Task: estimate the r²SCAN+rVV10 result for Zr3Zn3N (Fd-3m, cubic).
Answer: E_f -0.88 eV/atom

Task: estimate the r2SCAN meta-GGA result for Pb_Ga in RhCoZnGa (F-43m, cubic) (1 in 8).
Answer: lattice constant a 5.892 Å, avg. dopant–NN distance (8 neighbors) 2.628 Å and relative variation of the volume per atom 2.441 %

Task: estimate the r²SCAN+rVV10 result for P_Se (site 3 of 3) in Mg3Zn5S5Se3 (Pm, monoclinic) (1 in 6).
Answer: substitution energy E_sub 2.36 eV

Q: What does r2SCAN meta-GGA give for Cd_Al (site 1 of 5) in WMoAl10 (P312, trigonal) (1 in 30)?
A: The electronic density of states near the Fermi level (within about 0.4 eV) is 0.203 states/eV per atom.

Task: estimate the HSE06 hybrid DFT result for LiLuS2 (R-3m, rhombohedral).
Answer: calculated largest energy gap near the Fermi level 2.982 eV and calculated E_LUMO − E_HOMO 2.982 eV

Q: What does OFR2 give for neutral V_Mg in MgPt2Ga (P6_3/mmc, hexagonal) (32-atom cell, from the pure elements) (remark: doubtful: it includes the strain energy of another functional's geometry)?
A: The energy of formation is 3.05 eV.

Task: estimate the r2SCAN meta-GGA result for the (110) surface of Fe3PtNi2 (P4/mmm) (5.5 Å film).
Answer: mean NN distance 2.472 Å, film thickness t from the outermost nuclear positions 4.002 Å and smallest interatomic separation 2.360 Å

Task: estimate the GGA-PBEsol result for neutral V_Ag in Pt7Ag (Fm-3m, cubic) (32-atom cell, Pt-rich).
Answer: energy of formation 0.57 eV

Task: estimate the GGA-PBEsol result for K2SnF6 (P-3m1).
Answer: εs 9.3

Q: What does DFT-LDA give for the (1 1 0) surface of CoCu3Al (I4mm, tetragonal) (5.6 Å film)?
A: The work function φ is 4.85 eV.

Task: estimate the r²SCAN+SOC result for Au8Sb (I4/mmm, tetragonal) (remark: doubtful: it includes the strain energy of another functional's geometry).
Answer: E_f 0.07 eV/atom

Task: estimate the HLE16 result for Se_N (site 2 of 2) in orthorhombic beryllium silicon nitride (1 in 32).
Answer: net magnetic moment of the simulation cell (spin only) 0.998 Bohr magnetons and highest spin moment of any atom 0.197 Bohr magnetons

Task: estimate the r²SCAN-L result for CaPd2SiP (I4mm, tetragonal).
Answer: calculated band gap 0.00 eV

Task: estimate the HSE06 hybrid DFT result for Sc substituting for Zr in ZrMo2O8 (C2/m) (1 in 4).
Answer: net magnetic moment of the simulation cell (spin only) 1 Bohr magnetons and highest spin moment of any atom 0.152 Bohr magnetons

Task: estimate the HSE12s result for a neutral Rh vacancy in Zr2RhPt3Si4 (P-4m2) (40-atom cell).
Answer: electronic density of states near the Fermi level (within about 0.4 eV) 0.227 states/eV per atom

Task: estimate the r2SCAN meta-GGA result for neutral Zn_Cu (site 3 of 4) in Cu9ZnGa2 (P4/mmm, tetragonal) (48-atom cell).
Answer: average nearest-neighbor outward relaxation at the defect site 0.020 Å and maximum change in position of a host atom 0.054 Å

Q: What does HSE06 hybrid DFT give for the (010) surface of Y6Bi5Te (C2/m) (6.6 Å film)?
A: The electronic density of states near the Fermi level (within about 0.2 eV) is 0.418 states/eV per atom.

Task: estimate the HSE06 hybrid DFT result for As substituting for S (next to 1 Hf and 2 Zr) in a sheet of HfZrTaS6 (1 in 18) (remark: doubtful: it includes the strain energy of another functional's geometry).
Answer: substitution energy E_sub 2.00 eV

Q: What does AM05 give for neutral V_Co in Ti3CoPd2 (P4/mmm, tetragonal) (24-atom cell) (remark: doubtful)?
A: The net magnetic moment of the simulation cell (spin only) is 0.032 Bohr magnetons.

Task: estimate the HSE06 hybrid DFT result for neutral V_Cd in Ca2CdSbBi (Cmc2_1, orthorhombic) (30-atom cell).
Answer: calculated largest energy gap near the Fermi level 0.446 eV and calculated E_LUMO − E_HOMO 0.000 eV

Task: estimate the MACE-MPA-0 (machine-learned potential) result for FeRh4ZnIn2 (P4/mmm).
Answer: E_f -0.34 eV/atom

Q: What does r²SCAN+SOC give for neutral Nb_Sb in Nb5GaSb2 (C2/c, monoclinic) (32-atom cell, from the pure elements) (remark: doubtful: it includes the strain energy of another functional's geometry)?
A: The energy of formation is 1.51 eV.

Q: What does r2SCAN meta-GGA give for FrLuSe2 (R-3m, rhombohedral)?
A: The directionally averaged hole effective mass (harmonic mean) is 0.438 m_0.

Q: What does HSEsol give for neutral V_Fe in copper iron tin sulfide (P-42m, tetragonal) (32-atom cell)?
A: The net magnetic moment of the simulation cell (spin only) is 5.525 Bohr magnetons and the highest spin moment of any atom is 3.782 Bohr magnetons.

Q: What does PET-OMat-S (machine-learned potential) give for TaNb2MoAs8 (Pm, monoclinic)?
A: The bulk modulus B0 is 116 GPa.

Task: estimate the DFT-LDA result for the (11-20) surface of MgCd3S3Se (P3m1, trigonal) (10.4 Å film).
Answer: CBM depth below vacuum 4.40 eV

Task: estimate the GGA-PBEsol result for a (0001) film of CoCu4 (about 10 Å thick ({111} on the underlying cubic axes), with Fe for the outermost Cu).
Answer: electronic density of states near the Fermi level (within about 0.2 eV) 1.074 states/eV per atom, spin polarization ratio near the Fermi energy -57.66 % and highest spin moment of any atom 2.514 Bohr magnetons

Q: What does PET-OMat-S (machine-learned potential) give for neutral H_i in Y8Sn5Bi (I-4, tetragonal) (28-atom cell, from the pure elements)?
A: The energy of formation is -0.24 eV.

Q: What does HSE06 hybrid DFT give for Pt_Al in aluminium diboride (P6/mmm, hexagonal) (1 in 24)?
A: The electronic density of states near the Fermi level (within about 0.4 eV) is 0.116 states/eV per atom.

Task: estimate the PET-MAD-S 1.6 (machine-learned potential) result for Sn_Ge (site 3 of 3) in Sr2Pt3ZnGe4 (C222, orthorhombic) (1 in 12).
Answer: substitution energy E_sub -0.19 eV

Task: estimate the PET-OMAD-S (machine-learned potential) result for CdZn2S3 (Cm, monoclinic).
Answer: volume per atom 21.0 Å3/atom

Task: estimate the GGA-PBEsol result for a (101) film of Ag6Al (about 9 Å thick ({771} on the underlying cubic axes), with Cu for the outermost Ag) (remark: doubtful).
Answer: electronic density of states near the Fermi level (within about 0.2 eV) 0.302 states/eV per atom